formula & symmetry & case & theory & result \\
\hline
monoclinic PbCuGe₂O₆ & P2₁/c & - & r2SCAN+U & calculated smallest valence-to-conduction band separation at the same k-point 2.21 eV \\
vacancy-ordered double perovskite rubidium hexachlorotitanate & - & - & the Bethe-Salpeter equation (on r2SCAN's bands) & lowest singlet exciton binding energy from the Bethe–Salpeter equation 1.763 eV; first bright exciton energy above S1 433 meV; energy difference ΔE between the first non-dark singlet state and the lowest singlet state 433 meV; total oscillator strength per unit volume of the lowest-energy bright exciton 0.87 per nm³; lowest bright exciton oscillator strength for optimally polarised light 0.9 per nm³; exciton singlet–triplet splitting 170.9 meV \\
trigonal Ni₃Hf₇S₁₄ & P3̄ & temperature: 300, bands: hse06 & Boltzmann transport at a constant relaxation time (r2SCAN's bands fitted to HSE06's, with spin-orbit coupling) & S (undoped, T = 300 K) -334 uV/K \\
rhombohedral Sr₃LaBi₃ & R3c & - & r2SCAN+rVV10 & formation energy per atom -1.2 eV atom⁻¹ \\
Ag3Zn4Ga & P-6m2 & - & r2SCAN meta-GGA & shear modulus of elasticity 37 GPa; Young's modulus E 98 GPa \\
Si2TeS3 & P2221 & - & Boltzmann equation in r2SCAN+rVV10 & fractional contribution of intermode tunnelling to κph at T = 300 K from the phonon Boltzmann equation in r2SCAN 1.80 %; κph anisotropy ratio (max/min, 300 K, r2SCAN-BTE) 1.18; lattice contribution to the thermal conductivity along the least conducting axis at 300 K, calculated by solving the BTE with the r²SCAN functional 3.81 W m⁻¹ K⁻¹; average relative linewidth ⟨Γ/ω⟩ at 300 K from the r2SCAN phonon Boltzmann equation 0.70 %; average lattice thermal conductivity at 300 K (r2SCAN+rVV10) 4.2 W m⁻¹ K⁻¹ \\
SiTe2 & Fdd2 & - & HSE06 hybrid DFT & net magnetic moment μ 0.0 μ_B/atom \\
cubic LiSb₂Se₄ & Fd3̄m & - & r2SCAN+rVV10 & ρ 5.09 g/cm^3; energy above the convex hull of competing phases 57 meV atom⁻¹; atomization energy per atom 3.03 eV atom⁻¹; Fermi-level density of states 0.75 per eV per atom \\